Calculations on Cs2KSbBr6 (Fm-3m) with r2SCAN+rVV10 yield a rigidity modulus of 7 GPa and a Young's modulus E of 18 GPa.

With r²SCAN, we obtain for Sr3Cu8Sn4 (P63mc) a r2SCAN-calculated fluorine adsorption energy ΔE_F of -2.843 eV.